compound, symmetry, theory, energy of formation [eV per atom]
Sr-La-Y compound SrLa₁₄Y, "P4/mmm, #123", r2SCAN, 0.02
scandium gold tin oxide (Sc₄AuSnO), "Cmcm, #63", r2SCAN, -1.43
Li-Sc-Pt-Al compound LiScPtAl, "F4̄3m, #216", r2SCAN, -0.94
rubidium copper mercury chloride (Rb₂CuHgCl₆), "I4/mmm, #139", r²SCAN+rVV10, -1.45
W-Fe-Rh-Pt compound WFeRhPt, "I4̄m2, #119", r2SCAN, -0.24
magnesium plutonium fluoride (MgPuF₅), "C2/c, #15", r²SCAN+U, -3.97
C13H11NOS, P21, r²SCAN+rVV10, -0.08
FrSbO(OH)4, P-1, r2SCAN, -1.39
TaC₂H₆TeCl₅, "Cmc2₁, #36", r²SCAN+rVV10, -0.74
NaO₅PPu, "C2/c, #15", r2SCAN, -2.83
potassium indium oxide (K₃InO₃), "P1̄, #2", r2SCAN, -1.56
Y-Zr-Co compound YZrCo₂, "Amm2, #38", r2SCAN, -0.06
Ba3Au4Al4, I-43m, r2SCAN, -0.64
magnesium gold germanide (Mg₅Au₄Ge), "P4/mmm, #123", r2SCAN, -0.49
sodium lithium silver chloride (NaLiAg₂Cl₆), "C2/c, #15", r²SCAN+rVV10, -1.12
NaSrI3, P-6, r²SCAN+rVV10, -1.65
Nb-Mn-Co compound NbMnCo₂, "P4/mmm, #123", r2SCAN, -0.16
Hg2GeSe, Pmn21, r²SCAN+rVV10, -0.09
SrPtSbO6, P312, r2SCAN, -1.59
Mo-In compound MoIn₄, "Im3̄m, #229", r2SCAN, -0.06
Nb-Ir-Au compound Nb₅Ir₄Au, "P4/mmm, #123", r2SCAN, -0.51
O₇ReSi₂Yb, "C2, #5", r2SCAN, -2.65
Rh-Pd-Pt compound RhPd₃Pt₂, "P4/mmm, #123", r2SCAN, 0.01
NiCu2Zn, I-4m2, r2SCAN, -0.10
C₂₄H₂₆Cr, "P1̄, #2", r²SCAN+rVV10, -0.04
cubic Laves phase NpOs₂, -, r2SCAN, -0.18
Y-Co-Sn compound Y₂CoSn₆, "Cmmm, #65", r2SCAN, -0.41
C21H15FO2, P21, r²SCAN+rVV10, -0.13
L12 CrPt₃, -, r2SCAN, -0.34
Bi₃Sb₂SeY₆, "C2/m, #12", r²SCAN+rVV10, -1.38
Sr-Ca-Zn compound SrCa₃Zn, "P2₁/m, #11", r2SCAN, -0.05
Hf-Rh-Pd compound Hf₂RhPd₅, "Pbam, #55", r2SCAN, -0.87